At the DFT (r2SCAN) level, a two-dimensional structure of Sn2O3 (#148) (1 monolayer) shows a VBM depth below vacuum of 5.88 eV.

According to BEEF-vdW, the (100) surface of Cd2Hg3Te5 (Imm2) (6.9 Å film) has a VBM depth below vacuum of 5.26 eV.

At the HISS level, a CsRb2MgBr5(100) slab (#71) (7.9 Å slab) shows a VBM depth below vacuum of 6.28 eV.

According to r²SCAN+D3(BJ)-ATM, an ordered GaAs0.8Sb0.2(100) slab (#82) (18.2 Å slab) has a VBM depth below vacuum of 4.80 eV.

According to hybrid DFT (HSE06), a CdSiPAs(010) slab (#9) (4.1 Å slab) has a VBM depth below vacuum of 5.92 eV.

At the r²SCAN+rVV10 level, an AgZnAsO4(100) slab (#82) (12.4 Å slab) shows a VBM depth below vacuum of 6.86 eV.

According to DFT (PBEsol), the (001) surface of CsTl2NbTe4 (I-42m) (9.0 Å film) has a VBM depth below vacuum of 5.21 eV.

According to r²SCAN+rVV10, a VMoF6(10-10) slab (#148) (4.5 Å slab) has a VBM depth below vacuum of 6.25 eV.